Ag2PbSiO4 in P-6m2 by DFT-r2SCAN -> electron band mass 0.98 m_0